First-principles data

* NiSi (Pnma, orthorhombic), Si vacancy defect: r2SCAN meta-GGA (remark: this method missed its lab check on diffusion in compounds) migration energy along a 1.53 eV, sum of defect formation energy and migration barrier along a, stoichiometric crystal at 300 °C 2.92 eV, migration barrier along b 0.98 eV, Qb (formation plus migration), stoichiometric composition at 300 °C 2.37 eV, migration energy along the c axis 1.53 eV, defect formation energy plus migration barrier along the c axis, stoichiometric crystal at 300 °C 2.92 eV
* Ru (P6_3/mmc, hexagonal), Ni diffusion by exchange with a vacancy, occupying the Ru lattice site, associated with a missing Ru atom: PBEsol on r2SCAN geometries (remark: not checked against measurements) migration barrier in all three dimensions 2.11 eV, highest transition-state energy among the impurity hops, referenced to the ground-state impurity–vacancy complex 1.78 eV, impurity–vacancy binding energy (positive if attractive) 0.15 eV
* zinc-blende SiC, migration of the Pd interstitial, path: the lowest for long-range travel, charge 0: r2SCAN meta-GGA (remark: not checked against measurements) Em 1.83 eV
* Ni vacancy on Ni/Si-terminated δ-Ni2Si(001), bulk-terminated, minimum-surface-energy termination: r2SCAN meta-GGA (remark: this method missed its lab check on pure metals' adatoms; a lower form of the defect may exist; this ideal face wouldn't be stable in equilibrium) activation energy for migration along [010] 0.81 eV, total activation energy of diffusion (E_form + E_mig) in the [010] direction, stoichiometric crystal at 300 °C 1.26 eV
* diffusion of the Si vacancy along the coincidence interface of tetragonal WSi2(110) with Si-terminated 3C-SiC(111), matched at 4:9 surface cells, rotated by 0.2°, SiC strained by -1.7% and -2.5%: RPBE (remark: the same calculation in r2SCAN missed its lab check; an idealized interface) migration energy barrier in the [-111] direction 0.61 eV, migration barrier in the plane, perpendicular to [-111] 0.61 eV, lowest-direction migration energy relative to bulk -0.01 eV, migration barrier in the easiest direction minus the bulk's, plus the segregation energy -0.11 eV
* diamond cubic Si (Fd-3m), H migration by the interstitial mechanism, path: the lowest for long-range travel, charge -1: DFT (PBEsol) Em 0.34 eV
* Ti5Si3 (P6_3/mcm, hexagonal), Al diffusion by exchange with a vacancy, occupying the Ti lattice site, associated with a missing Ti atom: optB86b-vdW on r2SCAN geometries (remark: not checked against measurements; activation energies built on it missed their lab check) diffusion barrier along [001] 2.55 eV, upper limit on the migration energy for diffusion in all three dimensions 2.90 eV, highest transition-state energy among the impurity hops, referenced to the ground-state impurity–vacancy complex 1.86 eV
* TiSi2 (Fddd, orthorhombic), Ge diffusion by exchange with a vacancy, occupying the Si lattice site, associated with a missing Si atom, lattice constants in the order c > b > a: PBEsol on r2SCAN geometries (remark: not checked against measurements; activation energies built on it missed their lab check) in-plane migration barrier, (001) plane 0.67 eV, upper limit on the migration energy for diffusion in all three dimensions 0.79 eV, highest transition-state energy among the impurity hops, referenced to the ground-state impurity–vacancy complex 0.51 eV
* Ir, migration of the Al_Ir–Vac_Ir pair, path: the lowest for long-range travel: DFT (PBEsol) Em 2.52 eV
* WSi2 (I4/mmm, tetragonal), Co diffusion by exchange with a vacancy, occupying the W lattice site, associated with a missing W atom: optB86b-vdW on r2SCAN geometries (remark: not checked against measurements; an upper bound; activation energies built on it missed their lab check) in-plane migration barrier, (001) plane 6.17 eV, upper limit on the migration energy for diffusion in all three dimensions 6.64 eV, highest transition-state energy among the impurity hops, referenced to the ground-state impurity–vacancy complex 3.28 eV
* diffusion of the interstitial O along the Σ9 (221)[1-10] symmetric tilt grain boundary in CsCl-type NiAl: r2SCAN meta-GGA (remark: not checked against measurements) migration energy barrier in the [1-10] direction 0.60 eV, migration energy barrier in the [11-4] direction 2.02 eV, lowest-direction migration energy relative to bulk 0.54 eV, migration barrier in the easiest direction minus the bulk's, plus the segregation energy -1.47 eV
* W2C (P-31m, trigonal), Cu diffusion by exchange with a vacancy, occupying the W lattice site, associated with a missing W atom: optB86b-vdW on r2SCAN geometries (remark: not checked against measurements; activation energies built on it missed their lab check) diffusion barrier along [001] 2.68 eV, upper limit on the migration energy for diffusion in all three dimensions 2.93 eV, highest transition-state energy among the impurity hops, referenced to the ground-state impurity–vacancy complex 2.50 eV
* diffusion of the Mo self-interstitial in bulk C11b MoSi2: RPBE (remark: not checked against measurements) migration energy barrier 1.26 eV
* Ta2C (P-3m1, trigonal), migration of the Co interstitial: RPBE on r2SCAN geometries (remark: not checked against measurements) in-plane migration barrier, (001) plane 2.43 eV, upper limit on the migration energy for diffusion in all three dimensions 3.51 eV, transition-state solution energy of Co, highest saddle, vs. elemental bulk Co 6.29 eV
* Nb, migration of the Mn_Nb–Vac_Nb pair, path: the lowest for long-range travel: DFT (PBEsol) (remark: an unconfirmed saddle) Em 1.40 eV
* V2AlC (P6_3/mmc, hexagonal), migration of the Ru interstitial: optB86b-vdW on r2SCAN geometries (remark: not checked against measurements) in-plane migration barrier, (001) plane 0.41 eV, upper limit on the migration energy for diffusion in all three dimensions 6.11 eV, transition-state solution energy of Ru, highest saddle, vs. elemental bulk Ru 3.28 eV
* Ti2CN (I4_1/amd, tetragonal), migration of the Ti vacancy, ordered compound, not a random alloy, self-diffusivity: PBEsol on r2SCAN geometries (remark: not checked against measurements; activation energies built on it missed their lab check) migration barrier in all three dimensions 4.67 eV
* Pt2Al3 (P-3m1), interstitial Pt: DFT (PBEsol) (remark: the same calculation in r2SCAN missed its lab check on diffusion in compounds) migration barrier in the basal plane 2.19 eV, activation enthalpy of diffusion perpendicular to c, ΔHf + ΔHm, at stoichiometry and 300 °C 3.40 eV
* aluminum adatom on the aluminum-terminated (001) face of D0_22-type Al3Hf, most stable of the surface-atom displacements tried in the original surface cell: RPBE (remark: the same calculation in r2SCAN missed its lab check on pure metals' adatoms) activation energy for migration 0.74 eV, activation energy Q for diffusion, formation plus migration, at exact stoichiometry and 300 °C 0.95 eV, migration barrier counted from the lowest metastable state on its path 0.48 eV
* AlN, migration of the B_Al–Vac_Al pair, path: the lowest for long-range travel within one plane, charge -3: HSE06 hybrid DFT (remark: not checked against measurements) Em 1.96 eV
* anatase TiO2 (I4_1/amd, tetragonal), migration of the Na interstitial, path: the lowest for long-range travel, charge +1: HSE06 hybrid DFT (remark: not checked against measurements) Em 0.52 eV, ΔVm (> 0 if the migration barrier rises under compression) 3.0 Å3, slope of migration energy vs. tensile biaxial strain in the (001) plane 42 meV/%, lowest (signed) strain coefficient of the migration energy among orientations, under uniaxial tension along [100] -86 meV/%, maximum strain derivative of the migration barrier over orientations, uniaxial stress along [100] (tensile strain positive) 120 meV/%
* sapphire (Al2O3), migration of the Ag interstitial, path: the lowest for long-range travel, charge +2: DFT (PBEsol) (remark: not checked against measurements) Em 1.95 eV
* ruthenium vacancy at the aluminum-terminated (111) face of RuAl in the CsCl structure, bulk-terminated, minimum-surface-energy termination: DFT (PBEsol) (remark: the same calculation in r2SCAN missed its lab check on pure metals' adatoms; this ideal face wouldn't be stable in equilibrium; uses lower magnetic states in which it wasn't relaxed) activation energy for migration 2.21 eV
* Al2Ti (Cmmm, orthorhombic), native Ti interstitial, cell chosen so that a < b: r2SCAN meta-GGA (remark: this method missed its lab check on diffusion in compounds; a lower path may exist; uses lower magnetic states in which it wasn't relaxed) migration energy along a 1.25 eV, sum of defect formation energy and migration barrier along a, stoichiometric crystal at 300 °C 5.49 eV, migration barrier along b 2.35 eV, Qb (formation plus migration), stoichiometric composition at 300 °C 6.59 eV, diffusion barrier along [010] with the lowest metastable state along the pathway as the energy zero 1.26 eV
* the Zr vacancy on Al/Zr-terminated L12 Al3Zr(100), ideal cut, lowest-energy termination: DFT (PBEsol) (remark: the same calculation in r2SCAN missed its lab check on pure metals' adatoms) activation energy for migration 2.86 eV, activation energy Q for diffusion, formation plus migration, at exact stoichiometry and 300 °C 3.52 eV
* Si vacancy on the Si-terminated (001) surface of MnP-type RhSi, bulk-terminated, minimum-surface-energy termination: DFT (PBEsol) (remark: the same calculation in r2SCAN missed its lab check on pure metals' adatoms; this ideal face wouldn't be stable in equilibrium) activation energy for migration along [010] 1.09 eV
* TaSi2 (P6_222, hexagonal), migration of the Ni interstitial: optB86b-vdW on r2SCAN geometries (remark: not checked against measurements) diffusion barrier along [100] 2.27 eV, migration barrier in all three dimensions 2.46 eV, transition-state solution energy of Ni, highest saddle, vs. elemental bulk Ni 3.30 eV
* TaC (Fm-3m, cubic), Zn diffusion by exchange with a vacancy, occupying the C lattice site, associated with a missing C atom: r2SCAN meta-GGA (remark: not checked against measurements; activation energies built on it missed their lab check) migration barrier in all three dimensions 3.05 eV, highest transition-state energy among the impurity hops, referenced to the ground-state impurity–vacancy complex 3.05 eV
* TaN (P-6m2, hexagonal), Ru diffusion by exchange with a vacancy, occupying the Ta lattice site, associated with a missing Ta atom: HSE06 on r2SCAN geometries (remark: not checked against measurements; a hybrid on so coarse a k-mesh is unreliable in a metal; activation energies built on it missed their lab check) in-plane migration barrier, (001) plane 3.51 eV
* rutile GeO2 (P4_2/mnm, tetragonal), migration of the P interstitial, path: the lowest for long-range travel, charge +3: DFT (PBEsol) (remark: not checked against measurements) Em 2.49 eV, ΔVm (> 0 if the migration barrier rises under compression) -0.3 Å3, slope of migration energy vs. tensile biaxial strain in the (001) plane 35 meV/%, lowest (signed) strain coefficient of the migration energy among orientations, under uniaxial tension along [100] -38 meV/%, maximum strain derivative of the migration barrier over orientations, uniaxial stress along [100] (tensile strain positive) 56 meV/%
* diffusion of the interstitial Cu along the Σ3 (112)[1-10] symmetric tilt grain boundary in rock-salt TiN: RPBE (remark: not checked against measurements; a path might leave an antisite behind) migration energy barrier in the [11-1] direction 4.99 eV, lowest-direction migration energy relative to bulk 0.66 eV, migration barrier in the easiest direction minus the bulk's, plus the segregation energy -5.10 eV
* baddeleyite-type HfO2, migration of the Ru interstitial, path: the lowest for long-range travel within one plane, charge +1: HSE06 hybrid DFT (remark: not checked against measurements) Em 3.22 eV, ΔVm (> 0 if the migration barrier rises under compression) 11.5 Å3